Calculated properties

HISS predicts that Co on Ti's site in rutile TiO2 (P42/mnm) (net spin 4 μB at charge -1 and 3 μB at charge -2) (remark: the spin is unsure; depends on the cell's size) has a mass-weighted structural difference ΔQ = (Σ mi ΔR_i²)^½ between charge states -1 and -2 of 1.06 amu^½ Å and a maximum displacement of any atom between the q = -1 and q = -2 geometries of 0.08 Å.